The reaction [C2H3O2]* + Ru(PhEt)(Et-chd) → [C2H3O2]Ru(PhEt)* + Et-chd (Ru(PhEt)(Et-chd) = (1-ethyl-1,4-cyclohexadiene)(ethylbenzene)ruthenium) at a full inhibitor layer of acetic acid (bound by AcOH + OH* → C2H3O2* + H2O; 0.7 per nm²) on methylated amorphous SiO2 (a model of SiOCH), with 2.8 Si-CH3 and 1.4 OH per nm² (1.45 nm² cell, gas at 10 Pa) was studied in transition-state theory on ωB97M-V//r²SCAN+rVV10 (remark: not checked against measurements; crowded by its periodic images; no saddle was found; one patch of a glass that a learned potential made; the products lie above the transition state; the slab may have a lower form; with estimated vibrations), where its log10(r_net / s⁻¹) per site at 150 °C, competing reactions neglected equals -26.5, its log10(r_net / s⁻¹) per site at 250 °C, competing reactions neglected equals -20.6 and its log10(r_net / s⁻¹) per site at 350 °C, competing reactions neglected equals -16.6.
Within transition-state theory on optB88-vdW//r²SCAN+rVV10, tetrakis(dimethylamido)hafnium adsorbed on a full inhibitor layer of 1-hexene (bound by BuCHCH2 → C6H11* + ½ H2; 4.4 per nm²), less one molecule per cell, on bare Ru(0001) (1.57 nm² cell) (remark: not checked against measurements; with estimated vibrations) is found to have an Arrhenius Ea for molecular desorption at 250 °C of 1.24 eV, a common logarithm of k_des in s⁻¹ for the molecularly adsorbed species leaving intact at 150 °C of 4.3, a common logarithm of k_des in s⁻¹ for the molecularly adsorbed species leaving intact at 250 °C of 7.1 and a common logarithm of k_des in s⁻¹ for the molecularly adsorbed species leaving intact at 350 °C of 9.0.
Within HSE06-D3(BJ)//r²SCAN+rVV10, the reaction C4H9S* + H* → BuSH at a full inhibitor layer of butanethiol (bound by BuSH + OH* → C4H9S* + H2O; 3.8 per nm²) on hydroxylated m-HfO2(-111) (2.3 terminal OH/nm², 2.3 bridging OH/nm²) (1.31 nm² surface unit cell) (remark: r2SCAN+rVV10 missed its lab check on layers' densities and losses) is found to have a ΔEr (products adsorbed on the surface) of 0.73 eV, a reaction energy after desorption of the gaseous product of 2.13 eV and a byproduct desorption energy, E_des of 1.40 eV.
Within transition-state theory on r²SCAN+rVV10, HfI4 adsorbed on a full inhibitor layer of aniline (bound by aniline → C6H6N* + ½ H2; 2.7 per nm²) on bare W(110) slab (surface cell area 1.48 nm², p = 10 Pa) (remark: not checked against measurements; with estimated vibrations) is found to have a log₁₀ of the equilibrium fractional surface coverage of the undissociated molecule at 250 °C, reactions excluded of -5.4.